Simulation summary

formula, system, functional, remark, d(Si–Br) between the attacked atom and the Br from the molecule [Å]
Si-rich a-SiN:H with 13 at.% H (Si52N56H16 model), "reaction Si-H + HBr → Si-Br + H2 of one molecule with one Si-H bond, at one 1.48 Å bond picked as typical, with the attacked Si bonded to 1 H, 2 N and 1 Si, and the leaving H to 1 Si, in the product", r2SCAN+rVV10, the glass is a bond-switching model, 2.22
amorphous SiO2 network averaging 1/6 OH group per Si atom (model stoichiometry Si36O75H6), "reaction Si-OH + HBr → Si-Br + H2O of one molecule with one Si-OH bond, at one 1.61 Å bond picked as typical, with the attacked Si bonded to 4 O, and the leaving O to 1 H and 1 Si at an angle of 121° to the bond, in the product", r2SCAN+rVV10, the glass is a bond-switching model, 2.15